## F₈Li₂OSTa₂ (No. 85)
r²SCANh results
static permittivity: 6.1

## WTe2O7 (Pmn21)
r²SCAN+D4 results
static permittivity: 16.9

## CsErO₂ (No. 122)
PBE0 results
static permittivity: 10.1

## TiSnO3 (R3m)
r²SCANh results
static permittivity: 59.5